DFT results

| crystal | functional | remark | log10 of the forward rate constant in s⁻¹ (200 °C) | log10 of the forward rate constant in s⁻¹ (300 °C) | log10 of the forward rate constant in s⁻¹ (400 °C) | log10 of the backward rate constant in s⁻¹ (300 °C, per site at unit coverages) |
|---|---|---|---|---|---|---|
| the reaction CCN* → C2* + N* on Si-terminated NbSi2(10-12) | harmonic transition-state theory on optB88-vdW//rev-vdW-DF2 | the same calculation in rev-vdW-DF2 missed its lab check on barriers; the surface itself rearranges | 1.7 | 3.8 | 5.2 | 1.7 |